Calculated properties

Ru2PtGa3, slab cut parallel to the (010) plane, ~13 Å thick ({110} of the parent cubic lattice) by HSE06 -> workfunction 4.71 eV
Ba4GeP (Fddd, orthorhombic) by r2SCAN -> N(E) within ~0.4 eV of E_F 0.526 states/eV per atom
Ti3MoC3N (R3m, rhombohedral), (11-20) facet, 6.0 Å thick layer by PBEsol -> workfunction 3.92 eV
Cu3AgGa4O8 (R-3m, rhombohedral) by PBEsol -> bulk elastic modulus 164 GPa
La2Sc4Ge3O2 (I4/mmm, tetragonal), (101) facet, 12.6 Å thick layer by HSE06 -> theoretical bandgap energy 0.00 eV
CaLaPTe (R3m, rhombohedral) by PBEsol -> elastic stiffness c13 37.62 GPa, elastic stiffness c33 83.01 GPa, elastic stiffness c44 40.06 GPa, Poisson's ratio from the Hill-averaged bulk and shear moduli 0.251, longitudinal sound speed in the polycrystalline material 4.500 km/s, polycrystalline transverse sound velocity 2.594 km/s
Ir6Al2B, slab cut parallel to the (111) plane, ~9 Å thick, indexed on the ordered crystal's axes, outermost Al replaced by Ga by HSE06 -> workfunction 5.23 eV
LuTeH (P-6m2), (11-20) surface, 9.6 Å film by HSE06 -> theoretical lowest direct band-gap energy E_dir 2.115 eV
ZrCo4Ge6 (I-42m, tetragonal), (001) facet, 12.8 Å thick layer by LDA -> N(E) within ~0.2 eV of E_F 0.472 states/eV per atom
FeZn2Al6 (P31m), Li substituting for Zn, 1 in 12 by r2SCAN+SOC (remark: doubtful: it includes the strain energy of another functional's geometry) -> substitution energy 0.32 eV
Mg2Pb3S3Se2 (R-3m), (11-20) surface, 6.0 Å film by r2SCAN -> electron affinity (EA) 4.22 eV
CsHSe (R3m, rhombohedral) by r2SCAN -> theoretical bandgap energy 3.18 eV